First-principles data

Compound	Symmetry	Functional	Result
ScVO3	R-3	r²SCAN	a-axis lattice constant 5.178 angstrom; lattice constant c 14.05 angstrom; calculated density 4.395 g/cm³; mean nearest-neighbour distance 2.014 angstrom; separation of the closest pair of atoms 2.008 angstrom
Sr5Sn2	C2/c	r²SCAN	a-axis lattice constant 18.17 angstrom; unit cell dimension b 7.713 angstrom; lattice constant c 8.505 angstrom; calculated density 3.782 g/cm³; mean nearest-neighbour distance 3.365 angstrom; β angle of the conventional unit cell 95.47 degrees